First-principles data

Q: What does PBEsol give for Al2ScYO6 (No. 146)?
A: The electron effective mass is 0.75 electron masses.

Task: estimate the r2SCAN+D3(BJ) result for β-gallium(II) sulfide (No. 194).
Answer: electron effective mass 0.55 electron masses